DFT results

| formula | space group | case | functional | remark | result |
|---|---|---|---|---|---|
| WRh | Pmma | - | DFT-PBEsol | - | electron-phonon resistivity at 300 K 11.0 μΩ·cm |
| Hf2TiGeC4 | P3m1 | - | PBEsol+DMFT | - | largest lasting magnetic moment of any d shell in the paramagnetic regime 0.000 μB; largest instantaneous d-shell moment m_inst 1.462 μB |
| ordered Zr0.5Ti0.5 | P-3m1 | superlattice with a 2 + 2 repeat | DFT-PBEsol | - | density of states N(E) averaged over approximately E_F ± 0.4 eV 1.291 states/eV per atom; Drude plasma energy ħω_p averaged over directions 3.260 eV; unscreened plasma energy in the basal plane 3.494 eV; bare c-axis plasma frequency ω_p,c 2.730 eV; direction-averaged ρλ 16.04 10⁻¹⁶ Ω m²; basal-plane resistivity scaling figure of merit (ρ_0λ) 14.45 10⁻¹⁶ Ω m² |
| As3Ga2In2P | R3m | pressurized to 2 GPa | DFT-PBEsol | - | calculated VBM–CBM gap 0.00 eV |
| La6O4PbSn | Cmmm | - | MS-B86bl | doubtful: it includes the strain energy of another functional's geometry | formation energy -2.16 eV per atom |
| CaCo3SnGe | P-6m2 | - | DFT-r2SCAN | - | formation energy -0.02 eV per atom |
| Cu3Ti5 | P-4m2 | - | HISS | - | calculated VBM–CBM gap 0.00 eV |
| Cl6NaSr2Tl | R3 | - | HSE06+BSE | - | electron–hole binding energy of the lowest direct excitonic state 1.027 eV; E_X (lowest bright state) 4.384 eV; refractive index n at 589 nm with electron-hole interaction 1.879 |
| NiRhTi2 | P4/mmm | - | DFT-r2SCAN | - | Debye temperature from elastic constants 351.7 K |
| AlIrLiTa | F-43m | +1.5% isotropic strain within the (001) plane | DFT-PBEsol | - | lowest optical-branch frequency at the BZ center (negative for an imaginary mode) 164.5 cm-1 |
| BGaP2 | P3m1 | -1.5% isotropic strain within the (0001) plane | DFT (LDA) | - | strain energy per atom 5.739 meV/atom; mean in-plane stress σ_∥ (positive = tensile) -4.160 GPa |
| Cd4ZnTe5 | Imm2 | - | DFT-PBEsol | - | atomic volume 32.8 Å³/atom |
| ordered InP0.75As0.25 | P-43m | - | DFT-r2SCAN | - | formation energy -0.37 eV per atom |
| Hf2Sn | I4/mcm | - | vdW-DF-C09 | - | density of states N(E) averaged over approximately E_F ± 0.2 eV 0.416 states/eV per atom |
| MgP4Si2Zn | I-4 | - | AK13 | - | harmonic mean of the directional hole effective masses 0.467 m_0 |
| Cu2GeHgS2Te2 | Fmm2 | - | DFT-r2SCAN | - | density of states N(E) averaged over approximately E_F ± 0.2 eV 0.071 states/eV per atom |
| HgMg3Se8Zn4 | P3m1 | - | r2SCAN+rVV10 | doubtful: it includes the strain energy of another functional's geometry | formation energy -0.96 eV per atom |
| HfSe4V | P2/m | - | HSE06+D3(BJ) | - | density of states N(E) averaged over approximately E_F ± 0.2 eV 0.232 states/eV per atom; spin polarisation in the vicinity of the Fermi level 42.47 %; Voigt–Reuss–Hill shear modulus 22.67 GPa; VRH Young's modulus 58.23 GPa; maximum spin magnetic moment on a single atom 1.647 μB; Hill-averaged Poisson ratio 0.284 |
| MgNaRbSe2 | I-4m2 | - | DFT-PBEsol | - | atomic volume 28.3 Å³/atom |
| WNbRuCu | P2/m | - | optB88-vdW | - | density of states N(E) averaged over approximately E_F ± 0.2 eV 0.698 states/eV per atom; Fermi velocity averaged over the Fermi surface 4.583 10⁵ m/s |
| CH2N4 | P1 | pressurized to 6 GPa | HISS | - | calculated VBM–CBM gap 6.31 eV |
| Zr4C5 | I4/m | - | MACE-MPA-0 (machine-learned potential) | - | atomic volume 14.8 Å³/atom |
| AlAs2In2P | Cm | - | DFT-HSE06 | - | calculated VBM–CBM gap 1.28 eV |
| ordered Sn0.5Ge0.5Se2 | P-42c | - | PBEsol0 | - | calculated VBM–CBM gap 1.77 eV |
| MoPt | Pmma | - | N12 | - | density of states N(E) averaged over approximately E_F ± 0.2 eV 0.751 states/eV per atom; Fermi velocity averaged over the Fermi surface 3.640 10⁵ m/s |
| Hg4O2TeS | Cm | - | DFT-r2SCAN | - | formation energy -0.18 eV per atom |
| Ga5PAsSb3 | R3m | - | PET-OMat-S (machine-learned potential) | - | atomic volume 26.9 Å³/atom |
| CsLiCdS2 | I-4m2 | - | LAK | - | calculated smallest direct gap 2.885 eV |
| D022 Al3Ta | I4/mmm | +2.25% shear deformation between [100] and [001] | EAM (force field) | - | lowest optical-branch frequency at the BZ center (negative for an imaginary mode) 111.3 cm-1 |
| ordered Cd0.8Mg0.2S | R3m | - | revM06 | - | calculated VBM–CBM gap 3.76 eV |
| CHf2Pb MAX phase | - | - | r2SCAN+SOC | - | density of states N(E) averaged over approximately E_F ± 0.2 eV 0.360 states/eV per atom |
| BaO2Zn | P3_121 | uniaxial [0001] strain of -2.4% | DFT-HSE06 | - | calculated smallest direct gap 4.056 eV |